DFT results

Rb$_{5}$NaSe$_{3}$ in Amm2 by r2SCAN+rVV10 → formation energy per atom -1.25 eV per atom